DFT results

When F on the O site (site 1 of 4) in Cr2SrBa2O8 in R3m, no. 160 (substituted fraction x = 1/16) is calculated with DFT-PBEsol, the density of states within about 0.4 eV of the Fermi energy is 0.358 states/eV per atom, the spin polarisation near the Fermi level is 98.68 %, the net spin magnetization integrated over the cell is 5 Bohr magnetons and the largest local magnetic moment (spin contribution) is 1.412 Bohr magnetons.